Computed values

[HSE] Al2 S1 Se2 [Cc], -2% biaxial strain in the (010) plane: theoretical bandgap = 3.65 eV
[r²SCAN] Pt3 Ti1 [I4/mmm]: N(E) within ~0.2 eV of EF = 0.538 states/eV per atom, Fermi velocity averaged over the Fermi surface = 3.654 10⁵ m/s
[DFT-LDA] La2PtCu [Amm2], -1.2% biaxial strain in the (100) plane: N(E) within ~0.2 eV of EF = 0.937 states/eV per atom, Fermi velocity averaged over the Fermi surface = 3.657 10⁵ m/s
[HSE] O9 Sn2 Sr3 Ti1 [P-3m1]: electron band mass = 0.69 m_0
[r²SCAN] Si1 Ta1 Ti1 [Fmmm], on the lattice of HfTiSi: average nearest-neighbor distance ⟨dNN⟩ = 2.645 Å, Ta-site bond length averaged over the 15 nearest neighbours = 3.081 Å
[AM05] Cu1 F6 Na1 [R-3m], at 1.5 GPa: lowest optical-branch frequency at the BZ center (negative for an imaginary mode) = -47.23 1/cm
[HISS] HfPtAg [I4mm]: bulk modulus = 163 GPa
[rev-vdW-DF2] Cu1 Pt3 [P4/mmm]: V/N = 14.5 Å³ per atom
[PET-OMAD-S (machine-learned potential)] Au1 In1 [I41/amd]: ΔHf = -0.10 eV per atom [experimental value: Au1 In1 (phase not stated): formation enthalpy = -10.8 kcal/mol (298.15 K)]
[r²SCAN] MgSc2Ti [Cmmm]: N(E) within ~0.4 eV of EF = 1.021 states/eV per atom, highest zone-center phonon frequency of the computed cell = 262.8 1/cm
[vdW-DF-cx] In3 Sc2 Se6 Y1 [C2/m]: theoretical bandgap = 0.33 eV
[GGA-PBEsol] Nb2 Si2 Ta1 [P4/mbm]: N(E) within ~0.4 eV of EF = 0.551 states/eV per atom, polycrystalline shear modulus in the Voigt-Reuss-Hill approximation = 125.2 GPa, E_VRH = 313.8 GPa, elastic tensor component C11 = 380.0 GPa, elastic tensor component C12 = 145.7 GPa, elastic tensor component C13 = 137.8 GPa